DFT results

[vdW-DF] ordered Hg₀.₅Mg₀.₅Te in R3m, rhombohedral: lowest optical phonon at the zone centre (negative if imaginary) = 24.71 cm⁻¹
[DFT (r2SCAN)] Ge1 Se1 Te1, two-dimensional crystal: lowest optical phonon at the zone centre (negative if imaginary) = 62.85 cm⁻¹
[SevenNet-0 (machine-learned potential)] AgCuS in Cmcm: lowest optical phonon at the zone centre (negative if imaginary) = 33.58 cm⁻¹
[PET-OMat-S (machine-learned potential)] Al4 As4 In1 Sb1 in I4̄m2, tetragonal: lowest optical phonon at the zone centre (negative if imaginary) = 52.25 cm⁻¹